Simulation summary

triclinic ZnMoO₄ / B3LYP / static relative permittivity 8.7 [expt.: static permittivity 8.67 (ceramic, microwave frequency)]
columbite MgNb₂O₆ / r2SCAN+D3 / static relative permittivity 21.2 [expt.: static permittivity 21 (ceramic, 298 K)]